Computed values

ordered Mg₀.₅Cd₀.₂₅Zn₀.₂₅Te [Amm2, no. 38]; r2SCAN-L; E_f -0.76 eV per atom
LaPdZn₂Si [I4mm, no. 107]; optB88-vdW; E_f -0.60 eV per atom